Computed values

According to HSE06 ΔSCF on r2SCAN+rVV10 geometries, an I atom (bonded to Ti; accepting 2 H bonds from O; one of 3 alike) of intact adsorbed TiI4 on amorphous HfO2 surface at a coverage of 6.7 OH per nm² (coverage 0.84 per nm²) (remark: not checked against measurements; one small patch, and a learned potential made the glass) has a core-level I 3d5/2 binding-energy shift (relative to I bonded to Ti in gaseous titanium tetraiodide) of -2.57 eV. According to PBEsol ΔSCF on r2SCAN+rVV10 geometries, an I atom (bonded to Ga of the surface) of reacted SiH2I2 (split into SiH2 (on O) and 2 × I (on Ga)) on adsorbate-free β-Ga2O3(010) (coverage 0.73 per nm²) (remark: not checked against measurements; the surface is metastable, as it has a lower form; other products may be lower) has a chemical shift ΔEb of the iodine 3d5/2 binding energy relative to iodine bonded to silicon in SiH2I2 vapour of -1.51 eV.